Calculations on an In atom (neighbours O at 2.06, 2.08, 2.16, 2.28 and 2.38 Å; H at 2.35 Å; nearest metal Zn at 3.18 Å; 2.35 Å from the defect) at interstitial H (charge 0; as H on metal; nearest metals Zn at 1.7 Å, Zn at 1.8 Å, In at 2.4 Å, Zn at 2.5 Å and In at 3.2 Å) in InGaZnO4 in the amorphous state with LAK on r2SCAN geometries (remark: a learned potential made the glass; this form is never the stable one in HSE06) yield a s-projected atomic spin population (PAW sphere) of -0.005 electrons, a p-projected spin density integrated over the atomic PAW sphere of -0.007 electrons and an atomic d spin population ρ_d within the PAW radius of -0.001 electrons.